First-principles data

PET-OMat-S (machine-learned potential) run on SnB2TiS6 in R-3, No. 148, (0001) in-plane biaxial strain of +0.5% finished: volume = 20.4 Å³ per atom
DFT (r2SCAN) run on Ba2TlTaO6 in Fm-3m, +1.6% uniaxial strain along [001] finished: volume = 15.1 Å³ per atom